Calculated properties

- MgIn2SnAs4 (I-42m), +1.5% biaxial strain in the (001) plane: hybrid DFT (HSE06) atomic volume 28.4 Å³ per atom
- Sc₂Sn (No. 139): HISS calculated band gap 0.00 eV
- LiPbAs (P4/nmm): PET-OMAD-S+D3(BJ) (machine-learned potential) wavenumber of the lowest-lying optical phonon at the Brillouin zone centre (negative if imaginary) 53.24 cm-1
- Zr₃PtS₄Se₂Te₂ (No. 1): HSE06+D3(BJ) electron band mass 0.46 m0
- TaAs (I41md), +1.5% shear strain between [001] and [110]: mBJ calculated band gap 0.00 eV
- TaMo2VSi4 (Pmm2): HSEsol+SOC calculated band gap 0.00 eV
- Ga₂Al₃As₃Sb₂ (No. 44): DFT-LDA (remark: doubtful: it includes the strain energy of another functional's geometry) formation energy per atom -0.29 eV/atom
- Lu₂ScF₉ (No. 148): PET-MAD-S 1.6 (machine-learned potential) atomic volume 13.1 Å³ per atom